When Ag<sub>7</sub>In intermetallic (Fm-3m) is calculated with HSEsol+SOC, the computed band gap is 0.00 eV.
When gold silicide (Au<sub>7</sub>Si) (Fm-3m) is calculated with r²SCAN, the volumetric mass density is 16.88 g/cm^3, the ⟨d<sub>NN</sub>⟩ is 2.903 angstrom, the a-axis lattice constant is 8.211 angstrom and the average nearest-neighbor distance at the 12-coordinate Au site is 2.903 angstrom.